When Zn3ZrO5 [Pc] is calculated with DFT (r2SCAN), the enthalpy of formation is -2.31 eV/atom.

When a Ta2Mo2C3(111) slab [P4/nmm] is calculated with DFT (r2SCAN), the specific surface energy is 1.96 J/m2.

We ran DFT (r2SCAN) on B22C7 [P1] and found that its net magnetization is 0.00 μ_B/atom.

We ran DFT (r2SCAN) on a BeO(110) slab [Pa-3] and found that its specific surface energy is 0.17 J/m2.

We ran DFT (r2SCAN) on Lu2Fe4GeSiC2 [Cm] and found that its theoretical bandgap is 0.00 eV.

We ran DFT (r2SCAN) on CrHf3N5 [C2/m] and found that its theoretical minimum direct energy gap is 0.67 eV.

We ran r2SCAN+rVV10 on MgSiAs2 [Pna2_1] and found that its density ρ is 3.60 g cm⁻³, its energy relative to competing phases is -17 meV per atom and its cohesive energy is 3.59 eV/atom.

When Ba2Fe3O7 [R3m] is calculated with hybrid DFT (HSE06), the theoretical minimum direct energy gap is 4.33 eV.

We ran DFT (LDA) on Ce2Fe6Be11 [R-3m] (compare: mixture) and found that its volume in the local-density approximation is 10.05 Å^3/atom, its LDA-calculated formation enthalpy ΔH_f at 0 K is -0.075 eV/atom and its highest LDA on-site magnetic moment is 0.00 μB.

We ran r2SCAN+rVV10 on V2MoS6 [R-3m] and found that its V/N is 17.9 Å^3/atom.

When Ba2Si(BF4)2F6 [R3] is calculated with DFT (r2SCAN), the enthalpy of formation is -3.61 eV/atom.

We ran G₀W₀@HSE06 with spin-orbit coupling on Sn2Sb2Te5 [P-3m1] (start: HSE06) and found that its G0W0 class margin is 0.53 eV, its E_inv (G0W0, negative for inverted bands) is -1.10 eV and its persistent inversion energy in the single-shot GW approximation is -0.53 eV.

We ran DFT (r2SCAN) on TiVN2 [P4/mmm] and found that its net magnetization is 0.00 μ_B/atom.

We ran r2SCAN+U on BaGa4O7 [Pmn2_1] (no spin) and found that its enthalpy of formation is -2.37 eV/atom.

We ran DFT (r2SCAN) on a hcp Fe(20-21) slab [P6_3/mmc] (remark: perhaps lowered by a distortion) and found that its specific surface energy is 1.81 J/m2. Measurements on Fe (phase not stated) find a mean surface energy of 2.08 J/m² (at the melting point).

When Sr3PtTe4 [P2_1/m] is calculated with DFT (r2SCAN), the enthalpy of formation is -1.52 eV/atom.